Simulation summary

MgFe6Ge4 (space group #166), (10-11) surface, 8.4 Å film; r2SCAN; net magnetization 1.37 Bohr magnetons per atom
La2Hf3O9 (space group I23), Sc substituting for Hf, 1 in 6; RS-DDH; computed widest band gap in the vicinity of the Fermi level 3.251 eV; net μ_spin per cell 1 μB; largest atomic spin magnetic moment 0.379 μB
InCrO3 (space group #148), (10-11) surface, 8.6 Å film; SevenNet-0 (machine-learned potential); surface energy per unit area 1.50 J m-2
ordered InP0.5Sb0.5 (space group #164); r2SCAN; lattice parameter a 4.003 Å; lattice parameter c 21.08 Å
ordered Sn0.4Ge0.2Si0.4 (space group #12); r2SCAN (remark: without LO-TO splitting); highest phonon wavenumber at q = 0 (without LO–TO splitting) 465 cm^-1
SrCu2O3 (space group #65), Se on the O site (Se_{O}) (6-fold site), 1 in 18; optPBE-vdW (remark: doubtful: it includes the strain energy of another functional's geometry); substitution energy E_sub 3.86 eV
TlCuHfS3 (space group Cmcm), (110) surface, 10.6 Å film; PBEsol; E_vac − E_CBM 4.04 eV
HfTi3O8 (space group Cm), neutral Ti vacancy (site 1 of 3), 36-atom cell; r2SCAN; mean outward displacement of first-shell atoms from the defect site 0.085 Å; largest displacement magnitude among host-lattice atoms 0.458 Å
ordered BiSbSe1.5Te1.5 (space group #10), freestanding sheet, 1 layer; SG4 (remark: doubtful: it includes the strain energy of another functional's geometry); ΔH_f -0.20 eV atom⁻¹
LiUN2 (space group #141); mBEEF; average DOS within approximately ±0.2 eV of the Fermi level 0.677 states/eV per atom; spin polarization ratio near the Fermi energy 99.97 %; largest atomic spin magnetic moment 1.087 μB
PbBrI (space group #62), (001) surface, 10.6 Å film; GW (G0W0 from r²SCAN); computed band gap E_g 3.73 eV
Ir2Co3Ag (space group #156), (11-20) surface, 8.0 Å film; HSE06; electron work function 4.34 eV